First-principles data

Task: estimate the LDA result for La₅Si₃ [I4/mcm, no. 140].
Answer: La spin moment 0.00 μ_B